Simulation summary

When LiAuI₄ (space group P2₁/c) is calculated with r²SCAN+rVV10, the electron effective mass for density of states calculations is 1.19 m0, the electron effective mass in the lightest direction is 0.46 m0, the m*e along the heaviest axis is 2.95 m0, the splitting between the lowest and next conduction bands at the conduction band minimum is 0.78 eV, the hole density-of-states effective mass is 3.52 m0 and the mh* along the lightest direction is 1.21 m0. When CsBaLaF₆ (space group I4mm) is calculated with r²SCAN, the average volume per atom is 20.1 Å3/atom. We ran r²SCAN on Ga₃AsS₃ (space group Pc) and found that its energy relative to the most stable decomposition products is 13 meV atom⁻¹ and its E_coh is 3.59 eV/atom. We ran r²SCAN+rVV10 on Hg3ZrTe2Br6 (space group C2/c) and found that its average volume per atom is 32.0 Å3/atom.